Simulation summary

crystal & space group & functional & width of hyperbolic range [eV] & mean interband ε2 from 800 to 2500 nm \\
\hline
orthorhombic Mg2 Ni1 Pt1 & Cmmm & r²SCAN & 0.00 & 30 \\
tetragonal Ta1 Ti8 & I4/mmm & r²SCAN & 0.00 & 29 \\
tetragonal Al2 Ni1 Ti1 & P4/mmm & r²SCAN & 0.00 & 35 \\
monoclinic In1 Mg1 Sn1 & P2/m & r²SCAN & 0.00 & 62 \\
rhombohedral Ba1 Pt9 Sc2 & R-3m & r²SCAN & 0.00 & 48 \\
trigonal Pt3 Sb2 & P-3m1 & r²SCAN & 0.00 & 40 \\
hexagonal B1 Ni3 Zn1 & P6_3/mmc & r²SCAN & 0.00 & 44 \\
monoclinic Au1 Y1 Zn11 & C2/m & r²SCAN & 0.00 & 46 \\